Simulation summary

crystal & space group & functional & result \\
\hline
TlCoNbS3 & P21/m & r2SCAN & minimum Co–S interatomic distance 2.24 angstrom; minimum Nb–S interatomic distance 2.41 angstrom; minimum Tl–S interatomic distance 3.06 angstrom \\
SnPtO₄ & I4₁md & r²SCAN shifted to the HSE06 gap & calculated excess of the optical onset over the energy gap 0.35 eV; direct optical absorption onset E_onset at 10 μm⁻¹ 3.48 eV; α_dir(589 nm) 0.00 per μm; ideal solar cell efficiency for a 0.5 μm thick absorber with direct absorption only 4.8 % \\
Mn₂VO₇P & Cm & r²SCAN+U shifted to the HSE06 gap & calculated excess of the optical onset over the energy gap 0.01 eV; direct optical absorption onset E_onset at 10 μm⁻¹ 2.76 eV; α_dir(589 nm) 0.00 per μm; ideal solar cell efficiency for a 0.5 μm thick absorber with direct absorption only 10.5 % \\
zirconium(IV) molybdate (ZrMo₂O₈) & P3̄m1 & r²SCAN+rVV10 & absolute value of eQV_zz/h at the molybdenum nucleus 1.19 MHz; frequency of the uppermost Mo NQR line 0.357 MHz \\